Computed values

| compound | symmetry | functional | result |
|---|---|---|---|
| MgNi2Ga | #225 | DFT-PBE | bulk modulus B 123 GPa |
| Ni(NH3)2Cl2 | #12 | r²SCAN+rVV10 | cell volume per atom 10.2 Å³/atom |
| LuCuSn | P63mc | DFT-r2SCAN | ρ_calc 9.69 g/cm³; signed distance to the hull of all other phases (positive above) 14 meV/atom; crystal binding energy relative to isolated atoms 4.43 eV/atom; N(EF) 0.12 per eV per atom |
| Sn2PS | P4/mmm | DFT-r2SCAN | E_f -0.17 eV/atom |